First-principles data

Q: What does r²SCAN give for BaPb2Te3 [P-3m1] ((0001) in-plane biaxial strain of +1%)?
A: The average volume per atom is 38.2 Å³/atom.

Task: estimate the SevenNet-l3i5 (machine-learned potential) result for CoSnTe [P21/c].
Answer: average volume per atom 20.8 Å³/atom

Task: estimate the r²SCAN result for YCu2Sn2 [P4/nmm] ((001) in-plane biaxial strain of +1%).
Answer: average volume per atom 20.4 Å³/atom

Task: estimate the PET-MAD-S 1.6 (machine-learned potential) result for ZrNb3N4 [Pm-3m].
Answer: average volume per atom 11.1 Å³/atom

Q: What does PET-OMAD-S (machine-learned potential) give for CaZn2Bi2 [P-3m1]?
A: The average volume per atom is 26.7 Å³/atom.

Task: estimate the GGA-PBEsol result for CsInMo2O8 [P-3m1] (uniaxial strain ε = -1.2% along [11-20]).
Answer: average volume per atom 20.0 Å³/atom

Task: estimate the r²SCAN result for TiRhCo2 [P4/mmm] (remark: doubtful: a missing or small moment may come from starting with too little spin, or none).
Answer: average volume per atom 12.1 Å³/atom

Task: estimate the GGA-PBEsol result for MgLa4Ag2Zn [R-3m].
Answer: average volume per atom 26.9 Å³/atom

Task: estimate the GGA-PBEsol result for Fr2PtH4 [I4/mmm].
Answer: average volume per atom 24.3 Å³/atom

Task: estimate the GGA-PBEsol result for GdPdSn2 [P4/nmm].
Answer: average volume per atom 22.6 Å³/atom

Task: estimate the PET-OMat-S (machine-learned potential) result for CsSrBi [P4/nmm] (under 3 GPa pressure).
Answer: average volume per atom 43.7 Å³/atom

Q: What does GGA-PBEsol give for Li2CdSiS2Se2 [Pm]?
A: The average volume per atom is 21.9 Å³/atom.

Task: estimate the r²SCAN+D3(BJ) result for alpha-O (uniaxial strain ε = +1% along [010]).
Answer: average volume per atom 17.9 Å³/atom

Q: What does GFN1-xTB (tight binding) give for C3Si5 [Pmm2]?
A: The average volume per atom is 14.1 Å³/atom.

Task: estimate the GGA-PBEsol result for ZrMoSi [Pnma].
Answer: average volume per atom 16.5 Å³/atom

Task: estimate the r²SCAN result for Hf2CoGe2 [C2/m] (under 15 GPa pressure).
Answer: average volume per atom 15.0 Å³/atom